| Compound | Symmetry | System | Theory | Remark | Result |
|---|---|---|---|---|---|
| Hf2WSi3C6 | No. 156 | Ga replacing Si (Ga_Si) (site 2 of 3), 1 out of 9 | DFT-r2SCAN | - | density of states within about 0.4 eV of the Fermi energy 0.172 states/eV per atom |
| VW2CN2 | No. 187 | - | DFT-HSE06 | - | density of states within about 0.4 eV of the Fermi energy 0.288 states/eV per atom |
| Sc5Si2Te | Fmmm | - | HSE12 | - | density of states within about 0.4 eV of the Fermi energy 0.790 states/eV per atom |
| TiPd9Te2 | No. 123 | - | DFT-HSE06 | - | density of states within about 0.4 eV of the Fermi energy 0.472 states/eV per atom |
| TiFeO4 | No. 119 | Ru replacing Fe (Ru_Fe), 1 out of 5 | DFT (LDA) | doubtful | density of states within about 0.4 eV of the Fermi energy 0.483 states/eV per atom; spin polarisation near the Fermi level -47.32 %; total spin moment per cell 11.99 Bohr magnetons; largest local spin magnetic moment μ_spin 2.837 Bohr magnetons |
| MoPd4 | No. 166 | neutral Pd vacancy (V_Pd) (next to 12 Pd), supercell of 35 atoms | DFT-r2SCAN | - | density of states within about 0.4 eV of the Fermi energy 1.094 states/eV per atom |
| Hf5TiN5 | No. 12 | - | BEEF-vdW | - | density of states within about 0.4 eV of the Fermi energy 0.407 states/eV per atom |
| Au7Bi | No. 225 | neutral interstitial H (H_i), supercell of 32 atoms | r²SCAN+rVV10 | - | density of states within about 0.4 eV of the Fermi energy 0.297 states/eV per atom |